Simulation summary

Y8NSe3S4 in #166
functional: r²SCAN
width of hyperbolic range: 0.00 eV
mean interband ε2 from 800 to 2500 nm: 29

WMoSe2S2 in #164
functional: r²SCAN+rVV10
electrons per atom (filled shells, S 3p): 4.3
band centre from the valence band top (filled shells, S 3p): -4.30 eV